Simulation summary

compound	symmetry	case	functional	remark	result	expt.
(10-10) AlVC2 surface	P6_3mc, No. 186	8.6 Å film	MACE-MPA-0 (machine-learned potential)	-	surface energy 1.68 J/m²	-
WGeSi	Cmmm, No. 65	-	GGA-PBEsol	-	density of states within about 0.4 eV of the Fermi level 0.194 states/eV per atom	-
RhBi	-	(10-10) film, about 7 Å thick, with Mg for the outermost Bi	RPBE	-	work function 3.32 eV	-
(11-20) InGaZnO4 surface	R3m, No. 160	6.6 Å film	HSE06+D3(BJ)	-	calculated band gap 3.20 eV	bulk InGaZnO4 (R-3m): band gap 3.5 eV (single crystal)
PdNiGeSi	Pmn2_1, No. 31	-	SevenNet-0 (machine-learned potential)	doubtful: it relaxed to a cell whose proportions differ from the given one's by over 8%	bulk modulus 140 GPa	-
GeP	-	silicon substituting for germanium (site 3 of 3) in a sheet, 1 in 18	PBE+D3	-	ionization potential 5.88 eV	-
CsRb	P21/m	(010) surface, 21.0 Å film	GGA-PBE	-	work function 2.18 eV	-
ZnGeN2	P3m1	(11-20) surface, 9.6 Å film	revPBE	-	electron affinity 4.93 eV	-
W3MoO12	P4mm, No. 99	tantalum substituting for tungsten (site 3 of 3), 1 in 6	GGA-PBEsol	-	calculated gap between filled and empty levels 0.000 eV; calculated widest gap near the Fermi level 0.220 eV	-
(110) InAlN2 surface	I-42d, No. 122	8.2 Å film	BLYP	doubtful: it includes the strain energy of another functional's geometry	surface energy 1.59 J/m²	-
(010) TiGe2 surface	Immm, No. 71	3.5 Å film	optB86b-vdW	doubtful	work function 4.85 eV	-
KNa3Te2	P-4m2, No. 115	-	DFT-LDA	-	mean electron effective mass 0.22 electron masses	-